Computed values

At the r2SCAN+rVV10 on r2SCAN geometries level, one impact of a neutral 5 eV F atom on a-SiO$_2$ surface at a free OH coverage of 1.4 per nm² (incident along the normal, on a line that passes 0.34 Å from O 0.6 Å below the top and 1.46 Å from Si 1.2 Å below the top, slab at 0 K) (remark: not checked against measurements; one trajectory, not a mean; a learned potential made the glass) shows a lasting energy change of the relaxed slab holding the F and whatever left it, at rest, relative to the untouched slab and the free projectile of -2.53 eV.